Computed values

CsRbBrI (P4/mmm) (-3% strain applied along the [100] axis) was studied in PET-OMAD-S (machine-learned potential), where its mean atomic volume equals 48.1 Å3/atom.